Calculated properties

| formula | symmetry | case | functional | E$_{surf}$ [J/m2] |
|---|---|---|---|---|
| MgCu5 | R32 | (10-14) surface | DFT-r2SCAN | 1.4 |
| Sr$_{8}$As$_{5}$Te(130) surface | I-4 | - | r2SCAN+rVV10 | 0.7 |